| compound | case | method | surface energy [J/m²] |
|---|---|---|---|
| cubic lanthana | (111) surface plane | DFT-r2SCAN | 0.75 |